Formula & Space group & System & Functional & WF [eV] \\
\hline
Pb$_3$Ir$_3$O$_{11}$ & Pn$\bar{3}$ & (111) surface & DFT (r2SCAN) & 6.16 \\
MgNbAl$_2$ & P4/mmm & (101) surface & DFT-PBEsol & 4.16 \\
MgAg$_3$ & I4/mmm & (100) surface & DFT (r2SCAN) & 3.94 \\
ZrIr & Cmcm & (110) surface & DFT (r2SCAN) & 4.13 \\